1. SiO2 on Si0.75Ge0.25(001) strained to the silicon lattice, Si dangling bond (backed by two Si and one Ge, a centre of the Pb family) near the interface, 0.9 Å into the Si0.75Ge0.25 from interface 1, total charge +1, reaction: Si-H + H in a bond of the channel → bare Si + H2: HSE06 hybrid DFT (remark: one path at one site in one model; this method missed its lab check) relative TS energy (reference: neutral dangling bond alone + H2 gas + hole at E_v of Si0.75Ge0.25) 0.87 eV, final-state energy E_FS measured from the separated neutral dangling bond, gas-phase H2 and hole at the top of the Si0.75Ge0.25 valence band 0.26 eV